crystal, symmetry, case, functional, calculated band gap E_g [eV]
GaBAsSb, R3m, +2.4% biaxial strain in the (0001) plane, HSE06@PBE, 1.1